First-principles data

Q: What does PET-MAD-S 1.6 (machine-learned potential) give for MgCdHgTe3 (No. 156)?
A: The B_0 is 37 GPa.

Q: What does GGA-PBE give for a 2D slab of MoO2Br2 (biaxially strained in plane by -0.5%) (remark: doubtful)?
A: The min. Mo–1NN distance is 1.735 Å and the distance from molybdenum to the furthest atom in its first coordination sphere is 1.756 Å.

Task: estimate the GGA-PBEsol result for Ca2ScMnBi4 (No. 115).
Answer: electronic density of states near the Fermi level (within about 0.2 eV) 0.634 states/eV per atom, degree of spin polarisation around E_F -57.54 % and largest single-site spin moment (m_max) 3.698 Bohr magnetons

Task: estimate the r²SCAN result for NiAg (No. 187).
Answer: average band velocity magnitude at E_F 3.795 10⁵ m/s and largest single-site spin moment (m_max) 0.594 Bohr magnetons

Q: What does GGA-PBE give for ordered Ge0.25Si0.75O2 (No. 12) (+2% biaxial (100) strain at constant perpendicular cell length)?
A: The computed bandgap is 3.3 eV.

Task: estimate the GGA-PBEsol result for In5PAs4 (I-4m2) (+3% uniaxial strain along [110]).
Answer: volume per atom 28 Å^3/atom

Task: estimate the WC result for NiZrF6 (Fm-3m).
Answer: largest single-site spin moment (m_max) 1.737 Bohr magnetons

Q: What does PET-MAD-S 1.6 (machine-learned potential) give for Ge3HfO8 (No. 71) (+1.5% uniaxial strain parallel to [010])?
A: The volume per atom is 10 Å^3/atom.

Q: What does r2SCAN+D3(BJ) give for GaAl2N3 (P3m1) (+2% uniaxial strain along [0001]) (remark: doubtful)?
A: The hole eff. mass (directional harmonic avg.) is 0.577 m_e.

Task: estimate the PET-MAD-S 1.6 (machine-learned potential) result for ordered Sn0.125Ge0.75Si0.125 (No. 156) (+3% uniaxial strain parallel to [0001]).
Answer: E_strained − E_unstrained 7.973 meV per atom and axial stress under uniaxial loading (tensile positive) 3.447 GPa

Q: What does PW91 give for Hf3Ni2Si3 (No. 63) (remark: doubtful: it includes the strain energy of another functional's geometry)?
A: The E_f is -0.9 eV/atom.

Task: estimate the GGA-PBE result for ordered Mg0.2Zn0.8S (No. 160) (+1.5% biaxial (0001) strain at constant perpendicular cell length).
Answer: E_strained − E_unstrained 4.011 meV per atom and mean biaxial stress (tension positive) 2.209 GPa

Task: estimate the TPSS result for Ti3GeO8 (No. 8) (+3% biaxial (100) strain at constant perpendicular cell length).
Answer: computed smallest direct gap 2.572 eV

Task: estimate the GGA-PBE result for Ga2NP (P-4m2) (-2.4% uniaxial strain along [100]).
Answer: unit-cell edge length c 5.078 Å, mass density 4.849 g/cm3, mean nearest-neighbour distance 2.114 Å, min. P–1NN distance 2.298 Å, distance from phosphorus to the furthest atom in its first coordination sphere 2.307 Å and mean strain normal to the load axis 0.578 %

Task: estimate the AM05 result for ordered FeSe0.25Te0.75 (No. 187).
Answer: magnetic moment 0.9 Bohr magnetons per atom

Q: What does PBE+U give for AgV3O8 (No. 11)?
A: The volume per atom is 13 Å^3/atom.

Task: estimate the SevenNet-0 (machine-learned potential) result for Cs2RbTaO8 (No. 121) (+2% isotropic strain within the (001) plane).
Answer: volume per atom 20 Å^3/atom

Q: What does SevenNet-l3i5 (machine-learned potential) give for NaScTi2O6 (P4/mmm)?
A: The E_f is -2.8 eV/atom.

Task: estimate the GGA-PBEsol result for KPbIClBr (No. 47).
Answer: hole eff. mass (directional harmonic avg.) 0.126 m_e

Q: What does DFT-LDA give for BaMg2P2 (P-3m1) (+1.5% biaxial strain in the (0001) plane)?
A: The hole eff. mass (directional harmonic avg.) is 0.343 m_e.

Q: What does RPBE give for AgGaSi (No. 216)?
A: The electronic density of states near the Fermi level (within about 0.2 eV) is 0.295 states/eV per atom and the average band velocity magnitude at E_F is 9.110 10⁵ m/s.

Q: What does PET-OMat-S (machine-learned potential) give for ordered Na0.5Li0.5Pd3 (No. 12)?
A: The frequency of the lowest Γ-point optical mode (negative values denote imaginary frequencies) is 71.10 cm-1.

Task: estimate the GGA-PBEsol result for cubic perovskite PbHfO3 (Pmmm prior to relaxation).
Answer: mass density 10.32 g/cm3, mean nearest-neighbour distance 2.229 Å, cell length a 4.117 Å and minimum nearest-neighbour distance for Pb 2.911 Å

Task: estimate the DFT-LDA result for α-Bi2SeO5 (Aem2) (-3% biaxial strain in the (100) plane).
Answer: computed bandgap 2.8 eV

Q: What does PET-OMAD-S (machine-learned potential) give for ordered Cd0.5Hg0.5Te (No. 156)?
A: The B_0 is 39 GPa.

Task: estimate the GGA-PBEsol result for Fe6CoNi (No. 123) (at the lattice parameters of Fe6PtNi).
Answer: magnetic moment 2.2 Bohr magnetons per atom

Q: What does PBE0 give for YScInN3 (No. 156) (+0.8% isotropic strain within the (10-10) plane)?
A: The computed bandgap is 2.9 eV.

Q: What does GGA-PBE give for BaTiO2S (No. 6)?
A: The B_0 is 54 GPa.

Q: What does r2SCAN+rVV10 give for GaS (No. 166) (+2.4% biaxial (0001) strain at constant perpendicular cell length)?
A: The frequency of the lowest Γ-point optical mode (negative values denote imaginary frequencies) is 74.79 cm-1.

Task: estimate the GGA-PBEsol result for Be2Mo (No. 227) (at a pressure of 9 GPa).
Answer: computed bandgap 0.0 eV

Task: estimate the GGA-PBEsol result for gamma-Si3N4 (Fd-3m) (remark: doubtful: it includes the strain energy of another functional's geometry).
Answer: relative energy E_rel (reference: P63/m structure) 82.64 meV per atom

Q: What does GGA-PBEsol give for Sc2O3 (R-3c) (at 4 GPa)?
A: The relative change in volume ΔV/V_0 is -2.070 %.